Calculated properties

[DFT-r2SCAN] C at the coincidence interface of Ir(111) with Ti-terminated TiN(111), most stable interstitial site, one solute atom per 1.02 nm², matched at 16:13 surface cells, rotated by 13.9°, TiN strained by 0.8% and 0.8% (remark: not checked against measurements; an idealized interface, with no sites tried inside the TiN): ΔE_seg from a bulk Ir interstitial site (negative = attractive) = -2.23 eV
[RPBE] N-doped Σ9 (114)[1-10] symmetric tilt grain boundary of fcc Ir, areal solute density 1/1.25 nm⁻² (remark: the same calculation in r2SCAN missed its lab check): solute trapping energy at the most stable trap site relative to an interstitial site in bulk Ir, negative if trapped = -1.42 eV